ωB97M-V/SMD//B3LYP-D4 gives the SiH₃–OSiH₃ + H2O reaction in aqueous solution (Si–O cleavage, cluster model of hydrogen silsesquioxane) (3 additional explicit water molecules, pure water, associative mechanism) (remark: this method missed its lab check; in ωB97M-V/SMD it lies below a neighboring minimum, so is no barrier from that side) a Gibbs energy of the first transition state relative to the separated reactants (Si-O forms and 2 H transfers, 25 °C) of 88.0 kJ/mol and a Gibbs energy of the second transition state relative to the separated reactants (Si-O breaks and 2 H transfers, 25 °C) of 87.2 kJ/mol.

CCSD(T)//ωB97X-D3(BJ) predicts that gas-phase SnOBr₂ fragmenting into SnOBr and atomic bromine (remark: not checked against measurements) has a bond dissociation energy at 0 K of 2.46 eV.

HSE06 on r2SCAN geometries gives an O atom (bonded to 1 In and 2 Ga; 3.37 Å from the defect) at interstitial H (charge +1; as a hydroxyl; nearest metals Ga at 2.3 Å, Zn at 2.5 Å, Zn at 2.5 Å, In at 2.6 Å and Zn at 2.7 Å) in amorphous InGaZnO₄ (remark: such values missed their lab check; a learned potential made the glass) a quadrupole coupling C_Q of ¹⁷O of 5.65 MHz.

PBE0-D3(BJ)//ωB97X-D3(BJ) gives the gas-phase dissociation IrCl(CO)2 → Ir(CO)2 + Cl (remark: not checked against measurements; includes a large, rough spin-orbit shift) a bond dissociation energy at 0 K of 4.00 eV.

ωB97X-D3(BJ) gives gaseous SbS2⁻ (singlet, anion of: antimony disulfide) a harmonic wavenumber (mode 1 of 3 in ascending order) of 161 cm-1, a harmonic wavenumber (mode 2 of 3 in ascending order) of 464 cm-1 and a harmonic wavenumber (mode 3 of 3 in ascending order) of 467 cm-1.

optB88-vdW//r2SCAN+rVV10 predicts that MoCl5 adsorbed on a full inhibitor layer of bis(dimethylamino)dimethylsilane (bound by SiMe2(NMe2)2 + 2 H* → SiC4H13N* + C2H7N; 2.0 per nm²), less one molecule per cell, on a-WO₃ surface (4.1 OH nm⁻²) representing the native oxide of tungsten (lateral cell area: 1.46 nm²) (remark: not checked against measurements; one patch of a glass that a learned potential made) has a molecular adsorption energy (negative if bound) of -1.89 eV.

r2SCAN+rVV10 gives Rh_1 on W(110) a distance to the nearest W atom (at its lowest site) of 2.45 Å, a height above the clean surface's outermost atom (at its lowest site) of 1.84 Å, a Bader charge (at its lowest site) of -0.67 e and a magnitude of its Hirshfeld spin moment (at its lowest site) of 0.00 μB.

RPBE ΔSCF on r2SCAN+rVV10 geometries predicts that a C atom (bonded to N and 2 C; one of 2 alike) of intact adsorbed benzotriazole on O(2×1)/Mo(110) with threefold-hollow adsorption at θ_O = 0.5 (coverage 0.89 × 10¹⁴ cm⁻²) (remark: not checked against measurements) has a core-level C 1s binding-energy shift (relative to C bonded to N and 2 C in gaseous benzotriazole, 1.38, 1.40 and 1.41 Å from its heavy neighbours, after adding the adsorbate-free surface's work function) of -0.55 eV.

DD-RSH-CAM predicts that Ru on Hf's site in HfSiO4 (I41/amd) has a distance from the Ru atom to its nearest neighbour, O (charge +2) of 1.92 Å, a displacement of the Ru atom from the lattice site (charge +2) of 0.16 Å, a distance from the Ru atom to its nearest neighbour, O (charge +1) of 1.95 Å, a displacement of the Ru atom from the lattice site (charge +1) of 0.34 Å, a distance from the Ru atom to its nearest neighbour, O (charge 0) of 2.02 Å and a displacement of the Ru atom from the lattice site (charge 0) of 0.05 Å.

r2SCAN+rVV10 gives Si(OEt)4 adsorbed on Si0.5Ge0.5(100)-(2×1), with one Cl on each dimer atom (intact molecule, surface coverage 0.82 nm^-2) (remark: one random arrangement of the alloy) a deformation energy of the surface of 0.00 eV, a deformation energy of the adsorbate of 0.03 eV, an interaction energy of the deformed adsorbate and surface of -0.61 eV and a nonlocal dispersion term of the adsorption energy of -0.41 eV.

HSE06 hybrid DFT predicts that V_O–2F complex near the interface of a-SiO₂ on a-InGaZnO₄ (1.2 Å deep in a-InGaZnO₄, measured from interface 2) (remark: one site in one model; not checked against measurements) has a binding energy (positive if bound) relative to 2 free F atoms (charge 0 before and after) of 8.77 eV and a binding energy (positive if bound) relative to 2 free F atoms (Fermi level at the CBM of amorphous InGaZnO4) of 8.77 eV.

scalar-relativistic MP2 gives an isolated pair of neutral Ar and W atoms (lowest electronic state found, relative to the separate atoms) (remark: not checked against measurements) an interaction energy (0.4 Å apart) of 3562.7 eV, an interaction energy (0.45 Å apart) of 2501.3 eV, an interaction energy (0.5 Å apart) of 1792.3 eV, an interaction energy (0.6 Å apart) of 987.9 eV, an interaction energy (0.7 Å apart) of 584.9 eV and an interaction energy (0.8 Å apart) of 356.0 eV.

rev-vdW-DF2//r2SCAN+rVV10 predicts that the etch step (*O)2SiF2 + HF(g) + HF(g) → (*O)SiF3 + *OH + HF(g) (HF breaking the Si-O back bond, with a second HF as the proton's relay) on a-SiO₂, surface OH number density = 4.1 per nm² (Si site with initial d(Si–F) = 1.58, 1.58 Å and d(Si–O) = 1.59, 1.61 Å, 1.45 nm² supercell) (remark: r2SCAN+rVV10 missed its lab check on barriers; one patch of a glass that a learned potential made; one site of one small amorphous model; the reference surface relaxed to a lower form; the surface is metastable, as it has a lower form) has an activation barrier (from the adsorbed state) of 0.87 eV, a transition-state energy (relative to the separated reactants) of -0.18 eV and a reverse barrier (from the adsorbed products) of 0.72 eV.

r2SCAN-D4//ωB97X-D3(BJ) predicts that the NH₃⁺ + BCl + 2e⁻ fragmentation channel of gas-phase BCl(NH₃) under electron impact (remark: not checked against measurements) has a thermochemical threshold energy at 0 K of 10.28 eV.

r2SCAN meta-GGA gives a Ga atom (bonded to 5 O; 3.94 Å from the defect) at an O vacancy holding one H (charge -1; as H on metal; the missing O was bonded to 2 In, 1 Ga and 1 Zn; nearest metals Ga at 1.8 Å, In at 1.9 Å, Zn at 2.6 Å, In at 3.0 Å and Ga at 3.6 Å) in amorphous In-Ga-Zn-O (In:Ga:Zn = 1:3:2) (remark: not checked against measurements; a learned potential made the glass; it may ionize in a larger cell; metals trap two of the electrons, and in HSE06 such forms are almost never as stable as charge +1; without the cell's charged background, about 0.2 eV higher per unit of positive charge; with the core hole its sign may differ) an initial-state Ga 1s binding-energy shift (relative to its element's mean in the defect-free film) of -0.71 eV and an initial-state Ga 1s binding-energy shift (relative to the same atom without the defect) of -0.19 eV.

RPBE ΔSCF on r2SCAN+rVV10 geometries predicts that an O atom (in O2Ru; bonded to Ru, and to Ru of the surface) of reacted RuO4 (split into O2Ru (on Ru) and 2 × O (on Ru)) on pristine ruthenium (0001) substrate (coverage 0.99 × 10¹⁴ cm⁻²) (remark: its lab check passed, but had no case like this; other products may be lower) has a core-level O 1s binding energy (from the Fermi level, calibrated to one measured line) of 529.71 eV.